r2SCAN run on ordered CaSn0.5Ge0.5Te2 in Cmc2_1, no. 36 finished: density = 5.05 g/cm³, energy above competing phases = 27 meV/atom, cohesive energy = 3.57 eV/atom
PBEsol run on PtInTe in F-43m, no. 216 finished: formation energy = -0.27 eV per atom
r2SCAN run on YbCuSb2 in P4/nmm, no. 129 finished: formation energy = -0.62 eV per atom
r2SCAN run on PtSi2 in Fm-3m, no. 225 finished: formation energy = -0.43 eV per atom
r2SCAN run on PdAuSb2 in P-3m1, no. 164 finished: density = 10.18 g/cm³, energy above competing phases = 26 meV/atom, states at Fermi level = 0.38 per eV per atom
r2SCAN+rVV10 run on ZrSn6F16 in C2/c, no. 15 finished: formation energy = -2.78 eV per atom
HSE06+D3 run on beta-CuI in P-3m1, no. 164 finished: theoretical least direct gap = 2.96 eV, density = 6.25 g/cm³, energy above competing phases = 7 meV/atom [lab value: CuI (marshite, γ, sphalerite type, F-43m): density = 5.68 g/cm³; CuI (sphalerite, F-43m): band gap = 2.95 eV (298 K, direct)]
r2SCAN run on La3InB in Pm-3m, no. 221 finished: volume = 30.6 Å³ per atom